## ScAlSb2 [P63mc, no. 186]
r2SCAN meta-GGA results
formation energy from the elements: -0.46 eV atom⁻¹

## Bi2TaNbO8 [P2, no. 3], 1:1 superlattice
MACE-MPA-0 (machine-learned potential) results
formation energy from the elements: -2.32 eV atom⁻¹

## Ta5Cu [P4/mmm]
DFT (PBEsol) results
formation energy from the elements: 0.06 eV atom⁻¹

## YFeC2 [Cc, no. 9]
r2SCAN meta-GGA results
formation energy from the elements: -0.29 eV atom⁻¹

## NiPtSi [P4/nmm]
DFT-LDA results
formation energy from the elements: -0.70 eV atom⁻¹

## CdZr3 [I4/mmm, no. 139]
PET-MAD-S 1.6 (machine-learned potential) results
formation energy from the elements: -0.07 eV atom⁻¹

## Hf2AuIn [I4/mmm, no. 139]
RPA@r2SCAN results
formation energy from the elements: -0.27 eV atom⁻¹

## SiSSe [C2/m]
r2SCAN+D3(BJ) results
formation energy from the elements: -0.65 eV atom⁻¹

## MgPbP2 [I-42d, no. 122]
PET-OMAD-S+D3(BJ) (machine-learned potential) results
formation energy from the elements: 0.02 eV atom⁻¹

## Ru6Al5Ge [Cmmm]
AM05 results
remark: doubtful: it includes the strain energy of another functional's geometry
formation energy from the elements: -0.59 eV atom⁻¹

## AgCuAuI2Br2 [P-4, no. 81], 2:2 superlattice
DFT (PBEsol) results
formation energy from the elements: -0.28 eV atom⁻¹

## HfVNi2Ge2 [Pmm2], 2 + 2 superlattice
DFT (PBEsol) results
formation energy from the elements: -0.48 eV atom⁻¹

## NbMoS4 [R3m, no. 160], 1:1 superlattice
rVV10 results
formation energy from the elements: -1.06 eV atom⁻¹

## Rb2MnBr4 [I4/mmm]
DFT-LDA results
remark: not the ground state
formation energy from the elements: -1.66 eV atom⁻¹

## BaSrAu2Si2 [P-6m2, no. 187], 3:3 superlattice
DFT (PBEsol) results
formation energy from the elements: -0.64 eV atom⁻¹

## orthorhombic NiGe [Pnma]
DFT (PBEsol) results
formation energy from the elements: -0.38 eV atom⁻¹